Calculated properties

With PBEsol, we obtain for C15b Laves phase CaMgNi4 a V/N of 13.7 Å^3/atom.
With r²SCAN+rVV10, we obtain for tantalum oxytrifluoride (TaOF3) (#82) a V/N of 13.0 Å^3/atom.
With r²SCAN+U, we obtain for Ba2V3HP6O22 (#2) a crystal density of 3.68 g/cm³ and a signed distance to the hull of all other phases (positive above) of -11 meV per atom.
With PBE, we obtain for HoNbRu4Ge2 (#141) (non-spin-polarized) a V/N of 15.6 Å^3/atom.
With r2SCAN, we obtain for HgPaO2(PO4) (#129) (non-spin-polarized) an enthalpy of formation of -2.53 eV/atom.
Calculations on CaHSI (#186) with r²SCAN+rVV10 yield a V/N of 27.0 Å^3/atom.
Calculations on Ba2Mn3As4 (#72) with HSE06 yield a theoretical E_gap of 0.00 eV.
With r²SCAN+rVV10, we obtain for Zn2NBr (#122) a V/N of 17.4 Å^3/atom.
Calculations on Yb2Be2Al2O7 (#166) with PBE yield a V/N of 14.7 Å^3/atom.
With PBE, we obtain for CuTiSnS4 (#74) a total magnetic moment per atom of 0.00 μB/atom.
With r²SCAN+U, we obtain for vanadium(II) fluoride (VF2) (#205) (remark: the magnetic order is undecided) a total magnetic moment per atom of 1.00 μB/atom.
With PBE, we obtain for Y2Fe3Pt (#166) a crystal density of 8.78 g/cm³, a signed distance to the hull of all other phases (positive above) of 74 meV per atom, a cohesive energy per atom of 5.17 eV/atom and a density of states at the Fermi energy of 0.65 per eV per atom.
Calculations on tellurantimony (antimony telluride) with PBE yield a total magnetic moment per atom of 0.00 μB/atom.
With r2SCAN, we obtain for TlSbO3 (#163) a Tl-s weight at the VB edge of 51 %.
With r²SCAN+rVV10, we obtain for BiZnO2Br (#99) a crystal density of 6.84 g/cm³ and a signed distance to the hull of all other phases (positive above) of 53 meV per atom.
With rev-vdW-DF2, we obtain for potassium auride (KAu) (#225) a theoretical E_gap of 2.25 eV.
With PBE, we obtain for La2Cu2Cd (#127) an enthalpy of formation of -0.26 eV/atom.
With r2SCAN, we obtain for CoNi5Pt (#8) a crystal density of 11.45 g/cm³, a signed distance to the hull of all other phases (positive above) of 17 meV per atom, a cohesive energy per atom of 4.85 eV/atom and a density of states at the Fermi energy of 1.01 per eV per atom.
Calculations on K3NiO3 (#11) with r2SCAN yield a crystal density of 2.68 g/cm³, a signed distance to the hull of all other phases (positive above) of 37 meV per atom and a cohesive energy per atom of 3.56 eV/atom.
Calculations on Mg2Cu2ZnSi (#12) with r2SCAN yield a total magnetic moment per atom of 0.00 μB/atom.
With r2SCAN, we obtain for Rb2NaBiF6 (Fm-3m) a total magnetic moment per atom of 0.00 μB/atom.
With r²SCAN+rVV10, we obtain for lithium borocarbide (LiBC) (#194) a crystal density of 2.18 g/cm³, a signed distance to the hull of all other phases (positive above) of -91 meV per atom and a cohesive energy per atom of 5.66 eV/atom.
With r²SCAN+rVV10, we obtain for Li2Pt(OH)6 (P-3) a crystal density of 4.70 g/cm³, a signed distance to the hull of all other phases (positive above) of 90 meV per atom and a cohesive energy per atom of 3.88 eV/atom.
Calculations on CuNi2O3 (#12) with r2SCAN yield a crystal density of 6.85 g/cm³ and a cohesive energy per atom of 4.61 eV/atom.